Simulation summary

compound	space group	theory	remark	result
Ni(CO3)(O2)	No. 1	r2SCAN+U+rVV10	-	stiffness matrix element C44 9.6 GPa; stiffness matrix element C55 8.6 GPa; stiffness matrix element C66 42.2 GPa; stiffness matrix element C14 -3.2 GPa; stiffness matrix element C15 -0.8 GPa; stiffness matrix element C16 -3.8 GPa
PtAuSbO6	No. 15	DFT-r2SCAN	-	stiffness matrix element C46 12.4 GPa
BaPt2GeBi	No. 11	DFT-r2SCAN	-	stiffness matrix element C15 -1.7 GPa
V12Si3P	No. 47	DFT-r2SCAN	-	stiffness matrix element C44 88.9 GPa; stiffness matrix element C55 90.0 GPa; stiffness matrix element C66 84.4 GPa
Y5S4	R-3m	DFT-r2SCAN	-	stiffness matrix element C44 32.9 GPa; stiffness matrix element C14 2.1 GPa
Ti2TaMo	No. 216	DFT-r2SCAN	-	stiffness matrix element C44 31.7 GPa
SrMg8Ir4	No. 139	DFT-r2SCAN	-	stiffness matrix element C33 149 GPa
CoRuAl2	No. 123	DFT-r2SCAN	-	stiffness matrix element C33 314 GPa
La2RhPt3Si4	No. 115	DFT-r2SCAN	-	stiffness matrix element C11 243 GPa; stiffness matrix element C12 83.3 GPa; stiffness matrix element C13 123 GPa; stiffness matrix element C33 223 GPa; stiffness matrix element C44 87.2 GPa; stiffness matrix element C66 35.0 GPa
Fe6Co	No. 148	DFT-r2SCAN	-	stiffness matrix element C44 54.2 GPa; stiffness matrix element C14 23.0 GPa
Co2PdSn4	R-3m	DFT-r2SCAN	-	stiffness matrix element C12 73.5 GPa
NbI3	No. 15	r2SCAN+rVV10	-	stiffness matrix element C44 9.1 GPa; stiffness matrix element C55 9.1 GPa; stiffness matrix element C66 9.4 GPa; stiffness matrix element C15 0.4 GPa; stiffness matrix element C25 -0.1 GPa; stiffness matrix element C35 -0.2 GPa
Mn2Fe7	No. 164	DFT-r2SCAN	-	stiffness matrix element C13 58.4 GPa; stiffness matrix element C44 55.3 GPa
SrAu3Sn2	No. 12	DFT-r2SCAN	-	stiffness matrix element C55 11.9 GPa; stiffness matrix element C66 14.9 GPa; stiffness matrix element C25 -9.4 GPa
SrRuO3	No. 15	DFT-r2SCAN	elastically unstable	stiffness matrix element C46 1.7 GPa
Hf4AuC2Sb	P-6m2	DFT-r2SCAN	-	stiffness matrix element C44 42.5 GPa
NiBi3	Pnma	r2SCAN+rVV10	-	stiffness matrix element C66 17.0 GPa
Y2Pd3AuSn4	P-4m2	DFT-r2SCAN	-	stiffness matrix element C44 12.5 GPa
Y2Pd3Al9	No. 15	DFT-r2SCAN	-	stiffness matrix element C15 3.5 GPa; stiffness matrix element C25 -0.9 GPa; stiffness matrix element C35 2.8 GPa
Y6AuTe2	No. 62	r2SCAN+rVV10	-	stiffness matrix element C55 21.5 GPa
HfTa2Te6	No. 12	r2SCAN+rVV10	-	stiffness matrix element C15 2.5 GPa; stiffness matrix element C25 4.2 GPa
Sc4Ni2PtAu	No. 166	DFT-r2SCAN	-	stiffness matrix element C14 -1.6 GPa
Ti2CoAs	No. 11	DFT-r2SCAN	-	stiffness matrix element C25 0.2 GPa
Nb5Fe	No. 123	DFT-r2SCAN	-	stiffness matrix element C66 20.1 GPa